Calculated properties

Compound, System, Theory, Remark, Bond distance of the new O-Mo bond in the final state [Å]
"amorphous MoO3 with an OH density of 4.1 nm⁻², as a model of native Mo oxide", "reaction C3H9OSi* + H2O → C3H10OSi + OH* at a full inhibitor layer of (dimethylamino)trimethylsilane (bound by SiMe3(NMe2) + H* → SiC3H9* + C2H7N; 2.7 per nm²), 1.46 nm² supercell", r2SCAN+rVV10, one patch of a glass that a learned potential made, 1.94